With r2SCAN, we obtain for Ca3Si4 [P63/m] an average partial charge on calcium by Bader partitioning of 1.36 e and an average partial charge on silicon by Bader partitioning of -1.02 e.